DFT results

When a short-circuited IrO2(100)/HfO2(001)/IrO2(100) capacitor with O-terminated electrodes and monoclinic P21/c HfO2 (8 cation planes thick, clamped to the polar phase's lattice, twofold axis a along the polar phase's long axis, rutile IrO2 strained to fit the film, abrupt single-domain model) is calculated with LDA on r2SCAN+rVV10 geometries (remark: not checked against measurements; the electrode is strained by up to 5.1%; an electrode reconstructed; the reference film became distorted at an interface), the change in the capacitor's total energy on going from the polar film to this phase is 3 meV per formula unit and the part of the energy relative to the polar capacitor that comes from the two interfaces and the field is 0.47 J m⁻².